Ga2B2NAs3 in Cm, monoclinic / r2SCAN-L / electronic density of states near the Fermi level (within about 0.2 eV) 0.085 states/eV per atom
Al7AgCa2 in P4mm, tetragonal / DFT (LDA) / electronic density of states near the Fermi level (within about 0.2 eV) 0.223 states/eV per atom
PdIrBa2O6 in Fm-3m, cubic / DFT (r2SCAN) (remark: not the ground state) / electronic density of states near the Fermi level (within about 0.2 eV) 0.084 states/eV per atom / electron spin polarization in an energy window around EF 39.19 % / largest local magnetic moment (spin contribution) 1.393 μB
Zr2PdAl3 in R-3m / GAM / electronic density of states near the Fermi level (within about 0.2 eV) 1.022 states/eV per atom
GeTe in P3m1 / SCAN+rVV10 / electronic density of states near the Fermi level (within about 0.2 eV) 0.135 states/eV per atom
VInSe2 in P-6m2, hexagonal, +0.75% shear strain between [0001] and [1-100] / WC / electronic density of states near the Fermi level (within about 0.2 eV) 0.558 states/eV per atom / mean Fermi velocity ⟨vF⟩ 3.501 10⁵ m/s
Sc3SbTe2 in Immm, orthorhombic / HISS+SOC / electronic density of states near the Fermi level (within about 0.2 eV) 0.461 states/eV per atom
hexagonal WC in P-6m2, hexagonal, +3% biaxial strain in the (11-20) plane / hybrid DFT (HSE06) / electronic density of states near the Fermi level (within about 0.2 eV) 0.085 states/eV per atom / total energy per atom referenced to zero strain 54.17 meV atom⁻¹ / mean in-plane stress (negative in compression) 26.90 GPa
La2OCl in R-3m, rhombohedral / DFT (r2SCAN) / electronic density of states near the Fermi level (within about 0.2 eV) 0.657 states/eV per atom / mean Fermi velocity ⟨vF⟩ 4.093 10⁵ m/s / directionally averaged bare plasma frequency 4.407 eV / ab-plane unscreened plasma frequency 4.517 eV / ħω_p,c 4.179 eV / product of resistivity and electron mean free path, averaged over directions 12.88 10⁻¹⁶ Ω m²
TaHf2CN2 in I4mm, tetragonal / LDA (VWN) / electronic density of states near the Fermi level (within about 0.2 eV) 0.270 states/eV per atom
In3Pd2 in P-3m1, trigonal, -2.4% biaxial strain in the (0001) plane / SCAN / electronic density of states near the Fermi level (within about 0.2 eV) 0.245 states/eV per atom
NiLaP in I41md, tetragonal, on the lattice of LaNiAs / DFT (r2SCAN) / electronic density of states near the Fermi level (within about 0.2 eV) 0.450 states/eV per atom